First-principles data

phi-AgIn2 in I4/mcm by r2SCAN -> basal-plane resistivity due to electron-phonon scattering at 300 K 12.79 uOhm cm, ρph(300 K) along c 14.31 uOhm cm, electron-phonon coupling constant λ 0.806, electronic mean free path at T = 300 K 7.718 nm